Calculations on MgSc3O in Cmmm with MACE-MPA-0 (machine-learned potential) yield a lowest zone-center optical phonon frequency (negative if imaginary) of 120.7 cm-1.

With DFT (PBEsol), we obtain for AgH2OCl in Pmma ((001) plane strained biaxially by +2%, remaining dimensions unchanged) a median ħω of optical transitions of 8.027 eV, a total energy per atom referenced to zero strain of 1.938 meV/atom and a mean in-plane stress σ∥ (positive = tensile) of 1.479 GPa.